Computed values

Si dangling bond (backed by two Si and one O) with added H near the interface of SiO2 on Si(001) under 1.5% biaxial tension, d_int = 0.8 Å (in Si, from interface #2)
functional: r²SCAN
remark: one site in one model; a lower structure may be missing; the same calculation in HSE06 missed its lab check
dissociation energy for release of a free H atom, defect charge q = 0 in both initial and final states: 3.40 eV
binding energy relative to an isolated H atom with the Fermi level at the Si valence band maximum (positive = bound): 3.22 eV
H binding energy with respect to the isolated atom, Fermi energy at the centre of the Si band gap (positive if binding is favourable): 3.40 eV
hydrogen binding energy referenced to the free atom for a Fermi level at the silicon conduction band edge (positive when bound): 3.40 eV